Computed values

1. grain boundary diffusion of W along the Σ5 (210)[001] symmetric tilt grain boundary in fcc Rh: r2SCAN meta-GGA (remark: this method missed its lab check) sum of migration energy along [001] and any defect formation energy 2.21 eV, sum of migration energy along [1-20] and any defect formation energy 2.65 eV, activation energy in the easiest direction minus the bulk value -1.96 eV, Qgb,min − Q_bulk + E_seg -2.02 eV
2. intergranular manganese diffusion along the Σ3(112)[1-10] symmetrical tilt boundary in fcc copper: DFT (PBEsol) (remark: the same calculation in r2SCAN missed its lab check) sum of migration energy along [1-10] and any defect formation energy 1.42 eV, sum of migration energy along [11-1] and any defect formation energy 1.68 eV, activation energy in the easiest direction minus the bulk value -0.61 eV, Qgb,min − Q_bulk + E_seg -0.70 eV